DFT results

crystal, space group, method, remark, energy of mixing from Ir and Ni in the Fm-3m structure [meV/atom]
NiIr, P4/mmm, MACE-MPA-0 (machine-learned potential), doubtful: the cell and its end members may not have kept one structure, 62.43